Formula, System, Method, Remark, z(13.3 fs) − z(0) for H2O [angstrom], z(29.8 fs) − z(0) for H2O [angstrom], z(49.3 fs) − z(0) for H2O [angstrom], z(71.8 fs) − z(0) for H2O [angstrom], z(100.3 fs) − z(0) for H2O [angstrom]
"hydroxylated monoclinic HfO2(-111), with 2.3 terminal OH, 2.3 bridging OH and 2.3 H2O per nm²", "recoil ejection of H2O from the surface, T = 0 K, supercell area 1.31 nm², one trajectory following a 1.59 eV outward normal recoil of the whole H2O species, with its O atom 0.25 Å deeper than the topmost atom and 1 O–Hf bond to the surface", r²SCAN molecular dynamics, "may be off, as the trajectory didn't conserve energy well", 0.52, 1.03, 1.53, 2.00, 2.51